Computed values

r²SCAN predicts that LaNi2Ru3 [P6/mmm] has a ρ of 9.69 g/cm^3, a formation energy with respect to competing phases of 122 meV atom⁻¹, a cohesive energy of the solid of 5.38 eV per atom and a DOS at the Fermi level of 1.09 per eV per atom.

r2SCAN+U gives LiMg14Ni4TcO20 [P2/m] a maximum local magnetic moment of 1.65 μB, a μ_0M of 0.03 T and an energy change from FM to the most stable non-FM ordering of -89 meV per magnetic atom.